hexagonal HgBiO₂ (P6₃/mmc, no. 194) by PBE+D3(BJ) -> ΔEf -0.6 eV atom⁻¹